We ran r2SCAN on the (310) facet of Y2VO4(PO4) (I-4m2, #119) (terminated by O (out of YVO2), with O, O, YP and O beneath, from the bulk band edges) and found that its ionization potential is 7.9 eV.

We ran r2SCAN on the (10-10) surface of BiB2O4F (P32) (ending in F (out of BiF2) over O and Bi, from the bulk band edges) and found that its ionization potential is 7.9 eV.

We ran HSE06 on the (21-34) surface of Bi3ScS6 (R-3) (ending in Bi2S3 over S, from the bulk band edges) and found that its ionization potential is 5.9 eV.

When the 21R-SiC (01-12) surface (R3m, #160) (Si-terminated, with C, Si, C and Si beneath, from the bulk band edges) is calculated with r2SCAN, the ionization potential is 6.1 eV. Measurements on SiC (cubic, F-43m) find an ionisation energy of 7 eV (photoemission threshold).

We ran r2SCAN on the PtSnSe (021) surface (Pca21, #29) (terminated by a half layer of Se, with Sn, Pt, Se and Sn beneath, from the bulk band edges) and found that its ionization potential is 5.0 eV.

We ran HSE06 on the PbSnTe2 (001) surface (P4/mmm, #123) (PbTe-terminated, with SnTe beneath, from the bulk band edges) and found that its ionization potential is 3.7 eV.

When the Rb2Gd4Cu4S9 (001) surface (C2/m, #12) (RbCuS-terminated, with S beneath, from the bulk band edges) is calculated with r2SCAN, the ionization potential is 3.9 eV.

We ran HSE06 on the NH4AlF4 (001) surface (P42/mbc, #135) (terminated by a half layer of H, with a half layer of N, a half layer of H and F beneath, from the bulk band edges) and found that its ionization potential is 7.5 eV.

We ran r2SCAN on the (100) surface of Ba2TbNbO6 (I4/m) (ending in O over O and Ba2TbNbO2, from the bulk band edges) (remark: 4f levels left out) and found that its ionization potential is 6.1 eV.

When the Li2MoO4 (10-11) surface (R-3, #148) (terminated by O (out of LiO), with Li, Li, O, Mo, O, O and O beneath, from the bulk band edges) is calculated with HSE06, the ionization potential is 8.8 eV.

We ran r2SCAN+U on the β-CoB4O7 (100) surface (O-terminated, with B beneath, from the bulk band edges) and found that its ionization potential is 9.7 eV.

We ran HSE06 on the (110) surface of La15GdO24 (C2) (ending in LaO2 over La3O4, from the bulk band edges) and found that its ionization potential is 5.0 eV.

When the (001) facet of euclase (BeAlSiO4(OH)) (H-terminated, with O beneath, from the bulk band edges) is calculated with r2SCAN, the ionization potential is 8.0 eV.

When the Magnéli phase Ti8O15 (001) surface (O-terminated, with Ti2O beneath, from the bulk band edges) is calculated with r2SCAN+U, the ionization potential is 4.3 eV.

We ran r2SCAN+rVV10 on the Sr2YGaTe5 (100) surface (Cmc21, #36) (terminated by a half layer of Sr2YGaTe5, with Sr2YGaTe5 beneath, from the bulk band edges) and found that its ionization potential is 4.8 eV.

We ran r2SCAN on the Mg2C3 (001) surface (Pnnm, #58) (Mg2C3-terminated, with Mg2C3 beneath, from the bulk band edges) and found that its ionization potential is 4.3 eV.

When the (001) surface of Sr2AlGeP (P21/m) (ending in Sr over Ge, from the bulk band edges) is calculated with r2SCAN+rVV10, the ionization potential is 2.1 eV.

We ran r2SCAN+rVV10 on the Si2NCl5 (001) surface (P21/c, #14) (Cl-terminated, with Cl, Cl, Si and N beneath, from the bulk band edges) and found that its ionization potential is 7.9 eV.

When the (100) surface of SnSi2O6 (C2/c) (ending in 2 O over Si, from the bulk band edges) is calculated with r2SCAN, the ionization potential is 8.7 eV.

When the Na3GaF6 (010) surface (P21/c, #14) (F-terminated, with F beneath, from the bulk band edges) is calculated with HSE06, the ionization potential is 10.6 eV.

When the (110) surface of MgHg2CdSe4 (I-42m) (ending in MgCdSe2 over Hg2Se2, from the bulk band edges) is calculated with r2SCAN+rVV10, the ionization potential is 5.7 eV.

We ran HSE06 on the MgIrF6 (0001) surface (R-3, #148) (terminated by a half layer of Mg, with 3 F beneath, from the bulk band edges) and found that its ionization potential is 10.1 eV.

We ran HSE06 on the AgCuZrTe3 (100) surface (C2/m, #12) (Cu-terminated, with Te beneath, from the bulk band edges) and found that its ionization potential is 5.0 eV.

When the (110) surface of pyrite-type MgTe2 (Pa-3) (ending in MgTe2 (out of Mg2Te2) over Te, from the bulk band edges) is calculated with HSE06, the ionization potential is 5.5 eV.

We ran HSE06 on the PbSb2O6-type CaSb2O6 (10-11) surface (P-31m, #162) (O-terminated, with O and Sb beneath, from the bulk band edges) and found that its ionization potential is 8.9 eV.

We ran r2SCAN+rVV10 on the InSiSe3 (10-13) surface (P-31m, #162) (Se-terminated, with Se, a half layer of Si, Se, In, Se and Se beneath, from the bulk band edges) and found that its ionization potential is 6.1 eV.

We ran HSE06 on the half-Heusler ScPdSb (100) surface (ScSb-terminated, with Pd beneath, from the bulk band edges) and found that its ionization potential is 3.8 eV.

When the BaSrTeSe (10-14) surface (R3m, #160) (BaSe-terminated, with SrTe beneath, from the bulk band edges) is calculated with HSE06, the ionization potential is 4.7 eV.

We ran HSE06 on the olivine-type Ca2SnS4 (010) surface (terminated by a half layer of Ca, with S beneath, from the bulk band edges) and found that its ionization potential is 6.3 eV.

When the (001) surface of Ba4Mg(CN2)4F2 (P21/c) (ending in N (out of BaN2) over C, BaN and MgF2, from the bulk band edges) is calculated with r2SCAN, the ionization potential is 5.0 eV.

We ran HSE06 on the Ca3Fe2O5Cl2 (103) surface (I4/mmm, #139) (terminated by a half layer of Ca, with Cl beneath, from the bulk band edges) and found that its ionization potential is 6.0 eV.

When the Cd2TeS (102) surface (I-42d, #122) (Cd-terminated, with Cd2Te2S2 beneath, from the bulk band edges) is calculated with HSE06, the ionization potential is 6.0 eV.